Calculated properties

| formula | space group | system | functional | remark | result |
|---|---|---|---|---|---|
| amorphous InGaZnO4 | - | O atom (bonded to 2 In and 2 Zn; 2.70 Å from the defect) at an O vacancy (charge 0; the missing O was bonded to 3 In and 1 Zn; nearest metals In at 1.7 Å, Zn at 1.7 Å, In at 2.3 Å, In at 2.6 Å and Ga at 3.6 Å) | LAK on r2SCAN geometries | such values missed their lab check; a learned potential made the glass; the sign means little, as η is near 1 | ¹⁷O C_Q 1.93 MHz |
| amorphous In-Ga-Zn oxide (In:Ga:Zn = 2:1:3) | - | In atom (neighbours O at 2.08, 2.15, 2.23 and 2.43 Å; H at 2.02 Å; nearest metal Zn at 3.04 Å; 2.02 Å from the defect) at an O vacancy holding one H (charge 0; as H on metal; the missing O was bonded to 2 In and 1 Zn; nearest metals Zn at 1.8 Å, In at 2.1 Å, In at 2.3 Å, In at 3.4 Å and Zn at 3.4 Å) | HSE06 on r2SCAN geometries | a learned potential made the glass; it may ionize in a larger cell; this form is never the stable one in HSE06 | l = 0 component of the spin population in the atom's PAW augmentation sphere 0.061 electrons; on-site p spin magnetisation within the PAW radius 0.038 electrons; local d spin magnetization in the PAW sphere 0.009 electrons |
| CH2CO on Ni-terminated δ-Ni2Si(100), indexed with b < a < c | - | - | detailed balance with unit sticking on RPBE//rev-vdW-DF2 | the same calculation in rev-vdW-DF2 missed its lab check on binding energies | log₁₀ of the desorption rate coefficient in s⁻¹ at 200 °C 10.8; log₁₀ of the desorption rate coefficient in s⁻¹ at 300 °C 11.9; log₁₀ of the desorption rate coefficient in s⁻¹ at 400 °C 12.6 |
| Pt interstitial inside the layer of free-standing monolayer 2H-WSe2 | - | - | HSE06 | the same atoms are lower as another defect; such values missed their lab check | E(+1/0) - E_VBM 0.20 eV; E_CBM - E(+1/0) 1.88 eV; (+1/0) transition level referenced to vacuum -5.27 eV; E(0/-1) - E_VBM 1.71 eV; E_CBM - E(0/-1) 0.36 eV; (0/-1) transition level referenced to vacuum -3.76 eV |
| gas-phase dissociation BH3(thf) → BH3 + THF | - | thf: tetrahydrofuran | PBE0-D3(BJ)//ωB97X-D3(BJ) | not checked against measurements | BDE(0 K) 0.90 eV |
| amorphous Ga2O3 | - | O atom (bonded to 3 Ga; 2.82 Å from the defect) at interstitial H (charge +1; as a hydroxyl; nearest metals Ga at 2.4 Å, Ga at 2.5 Å, Ga at 2.5 Å, Ga at 2.7 Å and Ga at 2.8 Å) | LAK on r2SCAN geometries | such values missed their lab check; a learned potential made the glass | ¹⁷O C_Q 6.35 MHz |
| hydroxylated m-HfO2(-111) (2.3 terminal OH nm⁻², 2.3 bridging OH nm⁻²) | - | reaction O-H* + SiMe3Cl → O-SiMe3* + HCl (first ligand exchange), slab model with a 1.31 nm² lateral cell | rev-vdW-DF2//r2SCAN+rVV10 | not checked against measurements | adsorption energy prior to reaction, negative for binding -0.68 eV; energy of reaction between isolated reactants and isolated products -0.26 eV; reaction energy ΔE, separated reactants → adsorbed products (before desorption) -0.77 eV; desorption energy of the gaseous product 0.51 eV |
| gas-phase dissociative electron attachment e⁻ + SiCl(NMe2)2 → SiCl(NMe2) + NMe2⁻ | - | - | ωB97M-V//ωB97X-D3(BJ) | not checked against measurements | minimum energy thermochemically required for the reaction at 0 K 1.32 eV |
| decomposition of adsorbed Ti(CH3CH(CH2)CH3)I3 to adsorbed Ti(CH3C(CH2)CH3)I3 and an adsorbed hydrogen atom on the aluminum-terminated (110) surface of Al3Ti | - | - | rev-vdW-DF2 | this method puts whole depositions too far uphill | reaction energy with each species adsorbed separately 0.45 eV |
| gaseous Ni(CO)(PH3)⁺ | - | doublet, cation of: carbonyl(phosphine)nickel | ωB97X-D3(BJ) | - | q_Hirshfeld(Ni) 0.33 e; Hirshfeld charge on the CO ligand 0.24 e; Hirshfeld fragment charge q(phosphine) 0.44 e; Hirshfeld spin density on Ni 0.98; Hirshfeld spin population on the carbonyl ligand 0.01; integrated Hirshfeld spin density on the phosphine ligand 0.01 |
| two-atom system of uncharged B and V in free space | - | lowest-energy spin-unrestricted solution found | scalar-relativistic PBE0 | unlike r2SCAN's | number of unpaired electrons (n_α − n_β) at r = 0.125 Å 2; number of unpaired electrons (n_α − n_β) at r = 0.15 Å 2; number of unpaired electrons (n_α − n_β) at r = 0.2 Å 2; number of unpaired electrons (n_α − n_β) at r = 0.25 Å 2; number of unpaired electrons (n_α − n_β) at r = 0.3 Å 2; number of unpaired electrons (n_α − n_β) at r = 0.35 Å 2 |
| amorphous oxide with a metal composition of In:Ga:Zn = 1:2:1 | - | Zn atom (bonded to 4 O; 3.11 Å from the defect) at an O vacancy holding one H (charge -1; as H on metal; the missing O was bonded to 3 In and 1 Ga; nearest metals Ga at 2.3 Å, In at 2.3 Å, In at 2.4 Å, In at 2.5 Å and Zn at 3.1 Å) | LAK on r2SCAN geometries | such values missed their lab check; a learned potential made the glass; it may ionize in a larger cell; metals trap two of the electrons, and in HSE06 such forms are almost never as stable as charge +1; includes a lasting rearrangement of the glass | ⁶⁷Zn C_Q 20.4 MHz |
| Si-terminated bare CoSi2(111) surface (outermost trilayer Si-Co-Si) | - | surface Co atom (bonded to 7 Si, and to S of the adsorbate; 0.5 Å below the adsorbate-free surface's top heavy atom) beside reacted H2S (split into SH (on Co and Si) and H (on Co)), adsorbed at a surface density of 0.91 × 10¹⁴ per cm² | r2SCAN ΔSCF on r2SCAN+rVV10 geometries | its lab check passed, but had no case like this; other products may be lower | Co 2p3/2 binding energy shift relative to the substrate peak -0.17 eV; Co 2p3/2 CLS in the initial-state approximation, relative to the substrate peak -0.02 eV; final-state term of ΔE_B(Co 2p3/2) relative to the substrate peak -0.15 eV |
| wurtzite Al0.75Sc0.25N with Zn on 2.08% of the cation sites and Si on 2.08% of the cation sites | - | stress-free, one quasi-random Al34Sc12SiZnN48 cell | LDA | - | ε_⊥(0) relative to c at fixed strain 9.49; static dielectric constant parallel to c at constant strain, ε_∥^S 12.55 |
| RhSi | Pnma | W on Si's site | r²SCAN | - | relaxation volume in a 192-site supercell 7.4 Å³; nearest defect atom–Rh distance 2.41 angstrom; distance of the W defect atom from the centre of its site 0.21 angstrom; QTAIM charge of the W defect atom 1.15 e |
| hydroxylated bixbyite Y2O3 (111) surface, bridging OH density 3.1 nm⁻², following replacement of 3.1 OH nm⁻² by Cl | - | periodic surface cell, 1.94 nm² in area | r2SCAN+rVV10 | - | VBM of the upper half of the slab vs. vacuum -6.89 eV; conduction band minimum of the slab's upper half relative to vacuum -2.29 eV |
| α-Al2O3 | R-3c | P-for-O substitution, total magnetization (μB): 0 for q = +5, 1 for q = +4 | DD-r2SCAN | it has rearranged away from the named sites; an unsure charge correction; such values missed their lab check | emission bandwidth at 0 K for electron capture by a center of charge +5 0.72 eV; photoluminescence linewidth at 0 K for recombination of a valence-band hole with the defect in charge state +4 0.76 eV |
| Hf2Si | I4/mcm | - | PBEsol | not checked against measurements | Schottky defect formation energy per formula unit, non-interacting defects 10.61 eV; antisite pair formation energy (non-interacting defects) 6.03 eV; Hf Frenkel defect formation energy per pair, non-interacting limit 11.02 eV; Si Frenkel defect formation energy per pair, non-interacting limit 7.09 eV |
| gas-phase reaction TaH3 → TaH2 + H | - | - | a collision-limit estimate on PBE0-D3(BJ) | not checked against measurements; spin-orbit coupling is treated only roughly | upper-bound log10 k(p→∞) at 200 °C, with k in s⁻¹ -16.7; upper-bound log10 k(p→∞) at 300 °C, with k in s⁻¹ -10.9; upper-bound log10 k(p→∞) at 400 °C, with k in s⁻¹ -6.9 |
| Cl at the (11-22)[1-100] symmetric tilt grain boundary in hcp Ru | - | substitutional (Ru replaced), solute loading 4.23 atoms per nm² | LAK + Landauer transport | the same calculation in r2SCAN missed its lab check on pure metals' clean boundaries; may not be converged | RA_doped − RA_clean 0.271 fΩ m²; RA 0.665 fΩ m²; mean electron reflection probability 52.8 %; ballistic Landauer conductance per unit area 0.7940 ×10¹⁵ S/m² |
| two-atom system of uncharged Ar and Xe in free space | - | lowest-energy spin-unrestricted solution found | scalar-relativistic MP2 | unlike r2SCAN's | number of unpaired electrons (n_α − n_β) at r = 1.3 Å 0.00 |
| second transition state in the aqueous oxidation of the Si-Si bond of SiH2(SiH3)-SiH3 (a cluster model of silicon) by HO2⁻ | - | 3 further explicit waters, etchant at 1 mol/L, multistep oxidation; at this point: Si-O forms, Si-Si breaks and O-O breaks | ωB97M-V/SMD//B3LYP-D4 | - | Wiberg bond order between the central Si and the leaving Si 0.64; IAO-derived charge of the silicon center 0.08 e; partial charge on the leaving silicon from intrinsic atomic orbital analysis 0.72 e; Wiberg bond index of the forming Si–O bond 0.14 |
| gaseous C4HF6 (SMILES FC1(F)[CH]C(F)(F)C1(F)F) | - | - | ωB97M-V//ωB97X-D3(BJ) | not checked against measurements | first adiabatic ionization energy (cation relaxes to a rearranged structure) 8.39 eV |
| hydrogen-passivated germanium (110) surface outside the reaction site | - | reaction GeH3* → GeH* + H2(g) (elimination from an adsorbed fragment; the group's H leaves with one of its own H atoms) at two bonded surface atoms (Ge-GeH3 and Ge-H), slab model with a 1.36 nm² lateral cell | r2SCAN+rVV10 | not checked against measurements; the surface rearranged as it relaxed | reaction energy including product desorption 1.54 eV; surface reaction energy excluding product desorption 1.45 eV; desorption energy of the gaseous product 0.10 eV |
| the reaction H2* + Cl* → HCl* + H* on Ru/Si-terminated CsCl-type RuSi(110) | - | - | RPBE//rev-vdW-DF2 | not checked against measurements | reaction energy with each species adsorbed separately 0.54 eV |
| clean tungsten (110) surface | - | reaction MoCl5 → MoCl4* + Cl* at a full inhibitor layer of 1,2-ethanedithiol (bound by ethanedithiol → C2H4* + 2 S* + H2; 2.0 per nm²), at a gas pressure of 10 Pa, in a 1.48 nm² simulation cell | transition-state theory on rev-vdW-DF2//r2SCAN+rVV10 | not checked against measurements; from a constrained structure, not a true saddle; the inhibitors move aside, over an unknown barrier; with estimated vibrations | decadic logarithm of the reverse reaction rate constant, k in s⁻¹, at 400 °C 6.5; decadic logarithm of the reaction probability per incident molecule at 400 °C -0.3 |
| H2(ads) → 2 H(ads) on Mo(110) covered with 1.7 (CH3)3CN nm⁻² | - | slab area 1.75 × 10⁻¹⁴ cm² per cell | rev-vdW-DF2 | this method missed its lab check on clean surfaces' barriers; the clean surface's cell may differ in width | E_TS(covered) − E_TS(clean), both relative to the gas phase 0.01 eV |
| cerium-doped HfO2, orthorhombic, space group Pbcn (No. 60), 6.25% cation-site doping | - | epitaxially strained to the (001) plane of the polar phase at -2% biaxial strain, in its own lowest-energy orientation, single Hf30Ce2O64 SQS | HSE06 on r2SCAN+rVV10 geometries | not checked against measurements | calculated VBM–CBM gap (counting any defect levels) 4.2 eV |
| ferroelectric LiNbO3 | - | As in an interstitial position | DD-RSH-CAM | - | nearest-neighbor As-O distance (charge state -1) 1.88 angstrom |
| diamond cubic Si | Fd-3m | vanadium (V, which isn't a vacancy) on Si's site, with the pure elements as reservoirs | r2SCAN with HSE06 band edges | not checked against measurements | midgap formation energy 2.49 eV; most stable charge state with the Fermi level at midgap -1 e |
| gas-phase reaction B(SiMe3)3 → B(SiMe3)2 + SiMe3 | - | - | CCSD(T)//PBE0-D3(BJ) | not checked against measurements | enthalpy of bond dissociation at 298 K 347.6 kJ mol⁻¹ |
| amorphous oxide with a metal composition of In:Ga:Zn = 2:1:1 | - | O atom (bonded to 1 In, 1 Ga and 2 Zn; 2.76 Å from the defect) at an O vacancy (charge 0; the missing O was bonded to 2 In and 1 Ga; nearest metals Ga at 1.6 Å, In at 1.9 Å, In at 2.6 Å, Zn at 2.7 Å and Zn at 2.9 Å) | HSE06 on r2SCAN geometries | such values missed their lab check; a learned potential made the glass | ¹⁷O C_Q -1.73 MHz |